First-principles data

r2SCAN+rVV10 predicts that RbInSn2Te6 (space group P1) has a ρ_calc of 5.16 g/cc, a formation energy with respect to competing phases of 28 meV/atom and a cohesion energy of 2.99 eV per atom.